Simulation summary

At the PBEsol level, the Si(111) surface with 2/3 ML CH3 and 1/3 ML Br shows a grafting energy of -0.0459 eV per site.